Ga₃Au₂Y₃ in Cmcm, no. 63; r2SCAN; calculated band gap: 0.0 eV
ordered MnBr₀.₅Cl₁.₅ in C2/m, no. 12; HSE06; calculated band gap: 4.3 eV
MgCuNdSe₃ in P2₁/m, no. 11; HSE06 (remark: 4f levels left out); calculated band gap: 1.4 eV
Pd₉Mg₂Y in P4/mmm, no. 123; r2SCAN; calculated band gap: 0.0 eV
Cu₄Ca₃Ba₂TlO₁₁ in Pmm2, no. 25; HSE06; calculated band gap: 0.0 eV
PaCe₃Rb₄S₈ in R-3m, no. 166; HSE06; calculated band gap: 0.0 eV
PuScK₂O₆ in Fm-3m, no. 225; HSE06; calculated band gap: 2.9 eV
FeLi₄SbTe₂O₁₂ in P1, no. 1; HSE06; calculated band gap: 3.4 eV
La7MnBr12 in P-1; HSE06; calculated band gap: 0.0 eV
SrSnSe3 in P21/c; r2SCAN+rVV10; calculated band gap: 1.2 eV
C10H4Ba2O9 in C2/c; HSE06; calculated band gap: 3.8 eV
Bi₂AuCs₅ in R-3m, no. 166; HSE06; calculated band gap: 1.1 eV
C₃H₈N₄O₂S in P2₁/c, no. 14; r2SCAN+rVV10; calculated band gap: 3.6 eV
PtCuLa₂O₆ in P2₁/m, no. 11; HSE06; calculated band gap: 2.2 eV
IrRh₃ in I4/mmm, no. 139; HSE06; calculated band gap: 0.0 eV
NaVO₅P in Pnma, no. 62; HSE06; calculated band gap: 3.3 eV